Computed values

AgCd<sub>2</sub>GaO<sub>4</sub> (I-42m) by DFT (r2SCAN) => magnetization M 0.00 Bohr magnetons per atom
ScV<sub>2</sub>Al<sub>20</sub> (Fd-3m) by DFT (r2SCAN) => magnetization M 0.00 Bohr magnetons per atom
ZrNb2C2 (C2/m) by DFT (r2SCAN) => magnetization M 0.00 Bohr magnetons per atom
Sr<sub>4</sub>AsTe<sub>2</sub>Br (I4/mmm) by r2SCAN+rVV10 => magnetization M 0.00 Bohr magnetons per atom